DFT results

* Y3In3Ga2N8 in Pm: revPBE0 theoretical max. energy gap near EF 2.464 eV, theoretical energy gap between occupied and unoccupied states 2.464 eV
* MoCo3Ge4 in R3: DFT (PBEsol) V/N 13.0 Å³/atom
* K2ZrF6 in C2/c, (010) surface, 11.4 Å film: r2SCAN+SOC theoretical Eg (direct) 6.389 eV
* Cs2SnCl2I2 in I4/mmm, (100) face, 11.1 Å thick layer: SevenNet-l3i5 (machine-learned potential) surface energy σ 0.07 J/m^2
* Ca2AuCu3Ge4 in P-4m2: hybrid DFT (HSE06) near-Fermi-level density of states (DOS, window half-width ≈ 0.4 eV) 0.316 states/eV per atom
* CsCaMnCl6 in C2, (100) face, 6.9 Å thick layer: hybrid DFT (HSE06) surface energy σ 0.12 J/m^2
* Zr2Sn3S5Se5 in P3m1, Cl substituting for S (site 3 of 5), 1 in 15: HSE06+D3(BJ) theoretical energy gap between occupied and unoccupied states 0.000 eV
* InAl3P3Sb in R3m, (11-20) face, 6.1 Å thick layer: HSEsol E_vac − E_CBM 4.82 eV
* Bi5S8 in F-43m, neutral Bi interstitial, 26-atom cell: BEEF-vdW near-Fermi-level density of states (DOS, window half-width ≈ 0.4 eV) 0.110 states/eV per atom
* Sc2Ni9Ga in P4/mmm, Fe substituting for Ni (site 3 of 4), 1 in 36: DFT (PBEsol) substitution energy 0.75 eV
* MgScS2 in R-3m: DFT-LDA (remark: doubtful: it includes the strain energy of another functional's geometry) formation energy per atom -1.78 eV/atom
* Ga8Sn in I4/mmm: SevenNet-0 (machine-learned potential) B0 45 GPa
* Sc2MnFeCGe2 in Cm, (010) face, 5.5 Å thick layer: hybrid DFT (HSE06) net magnetization 0.73 Bohr magnetons per atom
* YNi2Ga in R-3m: hybrid DFT (HSE06) (remark: doubtful: it includes the strain energy of another functional's geometry) formation energy per atom -0.57 eV/atom
* InGa3Al2N3AsP2 in P1: DFT (PBEsol) near-Fermi-level density of states (DOS, window half-width ≈ 0.4 eV) 0.143 states/eV per atom, Ga4Al2N3AsP2–In4Al2N3AsP2 mixing energy (R3 endmembers as reference) 45.26 meV/atom
* Nb2Cr3Co in R-3m, neutral vacant niobium site (Va_Nb), cell size N_atoms = 24: HISS near-Fermi-level density of states (DOS, window half-width ≈ 0.4 eV) 0.675 states/eV per atom